DFT results

Formula  Case  Functional  Remark  Result
hydroxylated alpha-phase Al2O3 (0001) with 15.3 × 10¹⁴ bridging OH groups per cm²  surface O atom (bonded to H and 2 Al, and to Al of the adsorbate; donating an H bond to O; 0.1 Å below the adsorbate-free surface's top heavy atom) beside the adsorbed product of the step O-AlMe2* + O3 → O-AlMe(OOOMe)* (earlier: AlMe3 monomer binds at O-H and loses Me as CH4), θ = 0.73 nm⁻²  r²SCAN+rVV10  the product may have lower forms  bond length O-H 0.97 Å; shortest bond length O-Al 1.87 Å; longest bond length O-Al 1.93 Å; bond length O-Al (to the adsorbate) 2.23 Å; hydrogen-bond length from H to its acceptor (donated to O) 1.87 Å
α-cristobalite SiO2(101) with 4.9 Q³ silanols/nm²  O atom (in C6H17HfN2O; bonded to H and Hf; accepting an H bond from O) of the adsorbed product of the step O-Hf(NEtMe)3* + H2O → O-Hf(NEtMe)2(OH)* + HNEtMe (earlier: Hf(NEtMe)4 binds at O-H and loses NEtMe as HNEtMe), θ = 0.61 nm⁻²  r²SCAN+rVV10  the product may have lower forms  bond length O-H 0.96 Å; bond length O-Hf 2.01 Å; hydrogen-bond length from H to its acceptor (accepted from O) 1.66 Å; height above the adsorbate-free surface's top heavy atom 1.4 Å
hydroxylated monoclinic HfO2(-111) surface (2.3 terminal OH/nm², 2.3 bridging OH/nm²)  surface O atom (bonded to H and Hf, and to Si of the adsorbate; 0.1 Å above the adsorbate-free surface's top heavy atom) beside intact adsorbed SiF4, θ = 0.76 nm⁻²  r²SCAN+rVV10  -  bond length O-H 0.96 Å; bond length O-Hf 2.11 Å; bond length O-Si (to the adsorbate) 1.80 Å